WTaSe4 [C2/m], free-standing 2D crystal, 2 ML
functional: PBE+D3(BJ)
mean distance to the nearest neighbour: 2.554 Å
height between the outermost atoms: 9.748 Å
mean spacing of the layers: 6.335 Å

NbHf5C6(010) [C2/m], thickness t = 4.9 Å
functional: PW91
remark: doubtful: it includes the strain energy of another functional's geometry
surface energy: 3.69 J/m²

PtLaGe [I4_1md]
functional: PBEsol
density of states within about 0.2 eV of the Fermi level: 0.638 states/eV per atom

ZnHgSSe(11-20) [P3m1], thickness t = 8.1 Å
functional: HSE06
calculated smallest direct gap: 2.178 eV

Y2LuScO6 [P3m1], Cl substituting for O (next to 1 Lu and 3 Y), 1 in 18
functional: PBE
lattice constant a: 3.569 Å
lattice constant c: 13.01 Å
mean distance from the doped site to its 4 nearest neighbours: 2.824 Å
change in volume per atom: 11.98 %

TeO2 [P43212], (001) surface, 9.3 Å film
functional: r²SCAN
electron affinity: 2.68 eV

rock-salt SnAs [Fm-3m], (001) surface, 8.6 Å film
functional: PBEsol
mean distance to the nearest neighbour: 2.803 Å
distance between the film's outermost nuclei: 5.721 Å
shortest distance between two atoms: 2.748 Å

MoTaN2 [P6_3/mmc]
functional: PBEsol
density of states within about 0.4 eV of the Fermi level: 0.285 states/eV per atom